First-principles data

With DFT-PBEsol, we obtain for Ba5Bi2O2 (P4/mmm) (remark: doubtful: the gap is so narrow that the bands may be inverted) a direction-averaged hole mass m_h (harmonic mean) of 0.147 m₀.